DFT results

Q: What does r²SCAN+rVV10 give for the neutral V_P defect (site 4 of 5) in In3Al3P5As in P1, no. 1 (24-atom cell, from the pure elements)?
A: The energy of formation is 3.48 eV.

Q: What does HSE06 give for the neutral Sb_In defect (site 2 of 3) in In3AlAs2Sb2 in P1, no. 1 (32-atom cell, from the pure elements) (remark: doubtful: it includes the strain energy of another functional's geometry)?
A: The energy of formation is 1.96 eV.

Task: estimate the HSE06 result for a neutral Te-on-Cd antisite (site 1 of 5) in Cd5Zn2Te7 in R3m (42-atom cell, from the pure elements) (remark: doubtful: it includes the strain energy of another functional's geometry).
Answer: energy of formation 2.70 eV

Q: What does TM give for Au3SnBiSb in Cmcm, no. 63 (remark: doubtful: it includes the strain energy of another functional's geometry)?
A: The formation enthalpy is 0.01 eV atom⁻¹.

Q: What does HSE06 give for Cs2SnBr4I2 in I4/mmm, no. 139?
A: The conduction-band effective mass is 0.40 m0.

Task: estimate the PBEsol result for a LiLuSTe(11-20) slab in P3m1, no. 156 (6.1 Å film).
Answer: ionization potential 5.00 eV

Q: What does HSE06 give for CdO in I4/mcm?
A: The calculated largest spacing between adjacent energy levels near the Fermi level is 1.013 eV and the calculated HOMO-LUMO gap is 1.013 eV.
Experiment gives CdO (Fm-3m) an optical gap of 2.3 eV (direct).

Task: estimate the HSE03 result for Mg3Si2 in P4/mbm, no. 127.
Answer: DOS near EF (about ±0.4 eV) 0.236 states/eV per atom

Task: estimate the HSE06 result for Co2Ag2CuRu in C2/m, no. 12.
Answer: net spin moment 0.99 μB/atom

Q: What does r2SCAN give for a Fe2CoNi4(11-20) slab in R3m, no. 160 (4.9 Å film)?
A: The net spin moment is 1.60 μB/atom.

Task: estimate the HSE06 result for HfPt2 in I4/mmm, no. 139 (remark: doubtful: it includes the strain energy of another functional's geometry).
Answer: formation enthalpy -1.20 eV atom⁻¹

Q: What does r2SCAN give for the (110) surface of MnCoO4 in Imma (4.0 Å film) (remark: doubtful)?
A: The electron affinity (EA) is 5.79 eV.

Q: What does r2SCAN give for the (010) surface of Sc4ZrN5 in Immm (4.5 Å film)?
A: The calculated electronic band gap is 0.00 eV.

Task: estimate the HSE06 result for the (001) surface of HfTi4C2N3 in C2/m (9.7 Å film).
Answer: calculated electronic band gap 0.00 eV

Q: What does r2SCAN give for LaHfRh2 in P4/mmm, no. 123?
A: The cell parameter a is 3.279 Å, the unit-cell edge length c is 7.369 Å, the crystal density is 10.96 g cm⁻³, the nearest-neighbor distance averaged over all atoms is 2.867 Å and the separation of the closest pair of atoms is 2.760 Å.

Task: estimate the PBEsol result for the neutral Kr_i defect in UV2O6 in P-31m, no. 162 (27-atom cell).
Answer: net spin magnetisation per cell 10 μ_B and largest atomic spin magnetic moment 1.244 μ_B